Computed values

formula	space group	case	method	remark	result
β-Si3N4(0001) with 6.0 NH2 and 6.0 NH per nm²	-	etch step (*N)2SiF2 + H(g) → (*N)SiF2• + *NH (H• breaking the Si-N back bond, from the N side; once the site has reacted with 1 HF; the site also has a dative bond to *NH2), 1.50 nm² cell	r2SCAN+rVV10	-	zero-point correction to the activation barrier (from the adsorbed state) -0.03 eV; zero-point correction to the adsorption energy before reaction 0.13 eV
perovskite BaTiO3 with 1 Na for Ba and 1 Ta for Ti in 8 formula units	-	one quasi-random cell, stress-free, space group Cm, pseudocubic axes a ≤ b ≤ c	LDA	not checked against measurements; the cell is polar, so this may be a frozen ferroelectric's response; includes local shifts around the defects	ionic polarization from formal charges 17.3 μC/cm²
AlCl3 adsorbed on the (100) facet of NiAl with Al as the terminating layer	-	-	detailed balance with unit sticking on optB88-vdW//rev-vdW-DF2	the same calculation in rev-vdW-DF2 missed its lab check on binding energies	log10 of the desorption rate constant in s⁻¹ (200 °C) -12.7; log10 of the desorption rate constant in s⁻¹ (300 °C) -7.7; log10 of the desorption rate constant in s⁻¹ (400 °C) -4.2
non-crystalline In–Ga–Zn oxide with [In]:[Ga]:[Zn] = 5:1:3	-	O atom (bonded to 2 In and 2 Zn; 3.36 Å from the defect) at an O vacancy with one H 3.7 Å away (charge +1; as H on metal; the missing O was bonded to 3 In and 1 Zn; the metals nearest to the vacant site are Zn at 1.6 Å, In at 2.1 Å, In at 2.6 Å, Zn at 3.0 Å and In at 3.0 Å)	LAK on r2SCAN geometries	such values missed their lab check; a learned potential made the glass	quadrupole coupling C_Q of ¹⁷O 1.27 MHz
elementary step SiH3CH3* ⟶ CH3* + SiH3* on TaSi2(10-12) (Si termination) precovered with 3.9 N(CH3)2/nm²	-	1.53 nm² cell	RPBE//rev-vdW-DF2	not checked against measurements; an adsorbed state may be short-lived; the surface itself rearranges; the layer rearranges into a higher form than its reference, and a lower one may exist	reaction energy (each species adsorbed separately) 0.91 eV
cyclo[C(CH3)(SiI3)CHCHCHCH]* dissociating to (MeCp)* + SiI3* on the silicon-terminated HfSi(210) surface (axes b < c < a)	-	-	rev-vdW-DF2	this method missed its lab check; it probably has a faster way to split; further bonds break past the saddle	energy of the transition state relative to the gas-phase reactant -1.98 eV
monoclinic Ga2O3	-	Fe–Cl complex (Fe_Ga–Cl_O), charge +1, spin 5/2, on the O site with 3 Ga at a mean 1.91 Å and the Ga site with 6 O at a mean 2.00 Å, about C1 symmetry, nucleus: O with 3 Ga at 1.87 to 2.13 Å and 1 Fe at 1.94 Å, 1.94 Å from the atom with the most spin	r2SCAN on HSE06 geometries	in a test radical the isotropic part was over 25% off the all-electron value	isotropic ¹⁷O hyperfine coupling a -13.3 MHz; axial ¹⁷O hyperfine coupling b (A∥ = a + 2b) -3.29 MHz
MoCl5 adsorbed on the clean Ni(111) surface	-	coverage 1.20 per nm², intact	r2SCAN+rVV10	this method missed its lab check	adsorption energy (negative if bound) -4.82 eV
reaction Mo(C6H6)2* + O* → Mo(cyclo[CCHCHCHCHCH])(C6H6)* + OH* on Mo(111)	-	-	r2SCAN+rVV10//rev-vdW-DF2	the same calculation in rev-vdW-DF2 missed its lab check	activation barrier from the separately adsorbed reactants 0.88 eV
amorphous InGaZnO4 with 6.9 OH/nm²	-	band of the antisymmetric deformation of CH3 bonded to C (2 modes per cell) at the reacting site after the step O-H* + ZnEt2 → O-ZnEt* + C2H6, 1.2 nm² cell	r2SCAN+rVV10	such values missed their lab check in r2SCAN+rVV10; one small patch, and a learned potential made the glass; noisy force constants; the product may have lower forms	harmonic wavenumber of the band's lowest mode 1479 cm-1; harmonic wavenumber of the band's highest mode 1491 cm-1
bare Ru(0001) slab	-	C atom (bonded to H, O and 2 C; C-O 1.42 Å, C-C 1.52 Å) of intact adsorbed Hf(OiPr)4, coverage 0.63 per nm²	RPBE ΔSCF on r2SCAN+rVV10 geometries	its lab check passed, but had no case like this; a charge-transfer final state, so the main line may lie higher	core-level C 1s binding energy (from the Fermi level, calibrated to one measured line) 286.37 eV
HfN	Fm-3m, cubic	freestanding (110) thin film (t = 1.12 nm), 7 atomic layers	RPBE on rescaled r2SCAN geometries	-	largest atomic magnetic moment 0.31 μB; lowest atomic magnetic moment (negative if opposed to the largest) -0.01 μB; net sum of the atomic magnetic moments (per 14-atom cell) 0.63 μB
silicon nitride wet-etch step in which aqueous HF with HCl breaks the Si-N bond of the model cluster Si(NH2)2(OH)-NH2	-	3 further explicit waters, etchant at 1 mol/L, its parts already together, associative path	ωB97M-V/SMD//B3LYP-D4	this method missed its lab check	Gibbs energy of the third intermediate relative to the separated reactants (adduct, 25 °C) -97.3 kJ/mol; Gibbs energy of the fourth transition state relative to the separated reactants (Si-F forms, 25 °C) -76.6 kJ/mol; Gibbs energy of the fourth intermediate relative to the separated reactants (adduct, 25 °C) -170.9 kJ/mol; Gibbs energy of the fifth transition state relative to the separated reactants (Si-N breaks, 25 °C) -134.7 kJ/mol; Gibbs energy of the product complex relative to the separated reactants (25 °C) -173.2 kJ/mol
polar o-phase (Pca21) ZrO2 containing uncompensated O vacancies at a site concentration of 3.12%	-	(001) film at -2% biaxial strain, Zr32O62 cell, lowest unconstrained path found for polarization reversal in 32 formula units	r²SCAN	not checked against measurements; the path passes a structure below both polar states; a path that begins at a vacancy wasn't tried	switching barrier 29.8 meV per formula unit
B4 OZn	-	substitutional vanadium impurity at the Zn site, charge +1, spin 1, about C3v symmetry, nucleus: V with 4 O at 1.91 to 1.92 Å, part of the defect and with the most spin	PBEsol on HSE06 geometries	not checked against measurements	quadrupole coupling eQVzz/h of ⁵¹V -0.03 MHz
non-crystalline In-Ga oxide of metal composition In:Ga = 1:2	-	O atom (bonded to 1 In and 2 Ga; 2.91 Å from the defect) at an O vacancy holding one H (charge -1; as H on metal; the missing O was bonded to 1 In and 3 Ga; nearest metals Ga at 1.7 Å, Ga at 1.9 Å, Ga at 2.2 Å, In at 2.5 Å and Ga at 3.4 Å)	HSE06 on r2SCAN geometries	such values missed their lab check; a learned potential made the glass; it may ionize in a larger cell; metals trap two of the electrons, and in HSE06 such forms are almost never as stable as charge +1; the sign means little, as η is near 1	quadrupole coupling C_Q of ¹⁷O 4.93 MHz
gas-phase formation of SiCl2F2 and HCl from SiCl3F and HF by protonolysis	-	-	PBE0-D3(BJ)//ωB97X-D3(BJ)	-	reaction enthalpy at 298 K -47.3 kJ/mol
polar o-HfO2 with 12.5% of the cations replaced by La, placed by filling adjacent cation planes normal to its b axis in turn, and 3.12% of the O sites vacant for compensation	-	stress-free, Hf28La4O62 cell, uniform polarization reversal with oxygen crossing the cation planes, through Pbcm	r2SCAN+rVV10	includes an atom's hop to another site	mean travel of the anions relative to the cations 0.706 Å; effective charge of an anion over its travel -2.04 e
BAs	F-43m	in uniaxial strain normal to (111), lateral lattice held	r²SCAN	-	true tensile stress (at 1.2% tensile strain) 4.04 GPa; true tensile stress (at 3% tensile strain) 9.57 GPa; true tensile stress (at 6% tensile strain) 17.3 GPa; true tensile stress (at 9% tensile strain) 23.2 GPa; true tensile stress (at 12% tensile strain) 26.9 GPa; true tensile stress (at 15% tensile strain) 27.8 GPa
adsorbed C2H2 on ZrSi2(021) (axes c < a < b) with Si termination	-	-	detailed balance with unit sticking on optB88-vdW//rev-vdW-DF2	the same calculation in rev-vdW-DF2 missed its lab check on binding energies	log10 of the desorption rate constant in s⁻¹ (200 °C) -8.3; log10 of the desorption rate constant in s⁻¹ (300 °C) -3.9; log10 of the desorption rate constant in s⁻¹ (400 °C) -0.8
H-covered Si(001)-2×1, strained by −1.5% in its plane	-	neutral Te atom on Si's site, 2.29 nm² cell	RPBE//r2SCAN+rVV10	r2SCAN+rVV10 missed its lab check; includes a rearrangement of the surface	segregation energy from the ninth atomic layer to the third atomic layer (under a dimer row) (negative if favourable) -0.31 eV
amorphous In-Ga-Zn oxide (In:Ga:Zn = 10:1:1)	-	O atom (of a hydroxyl; neighbours In at 2.14 Å (which has 5 O), In at 2.17 Å (6 O); H at 0.966 Å; 0.97 Å from the defect) at interstitial H (charge +1; as a hydroxyl; nearest metals In at 2.8 Å, Zn at 2.8 Å, In at 2.9 Å, Ga at 3.4 Å and In at 3.7 Å), 1 eV broadening, energy scale calibrated to ZnO's measured peak	r2SCAN with half a core hole	not checked against measurements; a learned potential made the glass; includes a lasting rearrangement of the glass	peak cross-section of the O K-edge absorption (1st of 4 peaks) 0.92 Mb; peak cross-section of the O K-edge absorption (2nd of 4 peaks) 0.96 Mb; peak cross-section of the O K-edge absorption (3rd of 4 peaks) 1.08 Mb; peak cross-section of the O K-edge absorption (4th of 4 peaks) 0.44 Mb
gaseous GaH(NH2)2	-	name: diamidohydridogallium	binary-encounter-Bethe (BEB) theory on G0W0 levels//ωB97X-D3(BJ)	not checked against measurements	total electron-impact ionization cross section at 70 eV 9.09 Å²; total electron-impact ionization cross section at 100 eV 8.97 Å²; total electron-impact ionization cross section at 200 eV 7.44 Å²; total electron-impact ionization cross section at 500 eV 4.68 Å²; total electron-impact ionization cross section at 1000 eV 2.96 Å²
Al3GaP4	P-43m, cubic	substitutional Pt impurity at the Al site, an ordered alloy	G0W0@r2SCAN + r2SCAN relaxation energies	spin-orbit coupling matters here, and is left out; less sure for a partly filled d or f shell; a charge may not be stable; a doubtful quasiparticle; not converged with the cell's size; not checked against measurements	transition level above valence band (+2/+1) 0.29 eV
GaSb	F-43m, cubic	H_i at the Ga-terminated core of the 90° Shockley partial, Burgers vector 1/6⟨112⟩, line along ⟨110⟩, glide plane (111), core structure: glide set, with the double-period reconstruction, one defect per 17.3 Å of line	r²SCAN	this method missed its lab check in Si; includes the potential of a charged line, which depends on the cell	binding energy to the dislocation (positive if they attract, charge +1) 1.28 eV
Zn and Hf co-doped wurtzite Al0.75Sc0.25N (4.17% and 4.17% of cation sites, respectively)	-	stress-free, one quasi-random Al32Sc12Hf2Zn2N48 cell, uniform polarization reversal through the layered hexagonal structure	HSE06 on r2SCAN+rVV10 geometries	not checked against measurements	switching barrier 96.8 meV per formula unit
near-interface H interstitial in GeO2/Ge(110)	-	7.7 Å into the Ge from interface 1, bonded to 2 Ge at charge +1, bonded to 1 Ge at charge -1	HISS	one site in one model; a metastable level in HSE06; the same calculation in HSE06 missed its lab check	transition level above valence band of Ge (+1/0) 0.85 eV
non-crystalline Ga-Zn oxide of metal composition Ga:Zn = 5:1	-	O atom (bonded to 2 Ga and 1 Zn; 2.32 Å from the defect) at interstitial H (charge -1; as a hydroxyl; nearest metals Ga at 2.4 Å, Ga at 2.5 Å, Zn at 2.8 Å, Ga at 2.9 Å and Ga at 3.0 Å)	r²SCAN	not checked against measurements; a learned potential made the glass; metals trap two of the electrons; includes a lasting rearrangement of the glass; without the cell's charged background, about 0.2 eV higher per unit of positive charge; with the core hole its sign may differ	initial-state O 1s binding-energy shift (relative to its element's mean in the defect-free film) -0.46 eV; initial-state O 1s binding-energy shift (relative to the same atom without the defect) 0.18 eV
non-crystalline In–Ga–Zn oxide with [In]:[Ga]:[Zn] = 1:1:2	-	hydroxyl's O at interstitial H (charge -1; with two electrons trapped on metals)	HSE06 ΔSCF on r2SCAN geometries	a learned potential made the glass; without the cell's charged background, about 0.2 eV higher per unit of positive charge; most sites may ionize in a larger cell; some sites aren't minima in HSE06; most sites include a lasting rearrangement of the glass; most sites are probably less stable than at charge +1	core-level O 1s binding-energy shift (relative to its element's mean in the defect-free film, mean over the 12 sites where it's bonded to 1 In and 2 Zn) 0.91 eV; core-level O 1s binding-energy shift (relative to its element's mean in the defect-free film, mean over the 4 sites where it's bonded to 3 Zn) 0.81 eV
monoclinic ZrO2	P21/c	F on O's site next to Mg on Zr's site, charge -1, on the O site with 3 Zr at 2.05 to 2.16 Å	r²SCAN	-	Bader charge of O (one atom 3.7 Å from the defect's centre) -1.36 e; Bader charge of Zr (one atom 4.0 Å from the defect's centre) 2.64 e
Rh	Fm-3m	F-O pair (F off-centre on a vacant Rh site and interstitial O), 108-site supercell	r²SCAN	-	F-O distance (in the most stable configuration found) 2.22 Å
the reaction Al(CH2CHCH2)(C2H5)2* → Al(C2H5)2* + CH2CHCH2* on Al-terminated Ni2Al3(10-11)	-	-	rev-vdW-DF2	this method puts whole depositions too far uphill	reaction energy (each species adsorbed separately) -0.43 eV